DFT results

Fe3B2 [P4/mbm] (at 6 GPa) was studied in TASK, where its DOS near EF (about ±0.2 eV) equals 0.366 states/eV per atom, its spin polarisation of the electronic states near the Fermi level equals -35.20 % and its largest atomic spin magnetic moment equals 2.656 μB.
B2Cr2Pd [Immm] was studied in LDA (remark: not the ground state; doubtful), where its DOS near EF (about ±0.2 eV) equals 0.688 states/eV per atom.
Within rev-vdW-DF2, Co4Pd [I4/mmm] (+1.5% biaxial strain in the (100) plane) is found to have a DOS near EF (about ±0.2 eV) of 1.133 states/eV per atom, a spin polarisation of the electronic states near the Fermi level of -71.18 % and a largest atomic spin magnetic moment of 1.722 μB.
Within HSE06, AlIn8 [I4/mmm] (remark: doubtful) is found to have a DOS near EF (about ±0.2 eV) of 0.451 states/eV per atom.
Within MS-PBEl, PdTa [P4/nmm] (+2% uniaxial strain along [100]) is found to have a DOS near EF (about ±0.2 eV) of 0.529 states/eV per atom, a mean carrier speed at the Fermi energy of 4.605 10⁵ m/s, a strain energy of 2.305 meV atom⁻¹ and a σ (uniaxial, tension positive) of 2.161 GPa.
Within PBEsol, VMn2Ge [P4/mmm] (-2.4% biaxial strain in the (100) plane) is found to have a DOS near EF (about ±0.2 eV) of 0.756 states/eV per atom, a mean carrier speed at the Fermi energy of 2.387 10⁵ m/s, a spin polarisation of the electronic states near the Fermi level of -64.09 %, a largest atomic spin magnetic moment of 0.659 μB, a strain energy of 19.00 meV atom⁻¹ and an average in-plane stress (σxx + σyy)/2 (tensile > 0) of -11.12 GPa.
RhRuZr4 [P4/mmm] was studied in r2SCAN, where its DOS near EF (about ±0.2 eV) equals 0.741 states/eV per atom.
NbSeSi [P4/nmm] (+0.8% biaxial strain in the (001) plane) was studied in LDA, where its DOS near EF (about ±0.2 eV) equals 0.452 states/eV per atom.